Formula  Space group  Theory  Lowest optical-branch frequency at the BZ center (negative for an imaginary mode) [cm^-1]  κl,avg (300 K) [W/mK]  Lattice contribution to the thermal conductivity normal to the c axis at 300 K [W/mK]  Directionally averaged lattice thermal conductivity at 300 K without isotope scattering [W/mK]
Mg2Zn3O5  I-4m2  PET-OMat-S+D3(BJ) (machine-learned potential)  90.89  29.14  33.97  31.26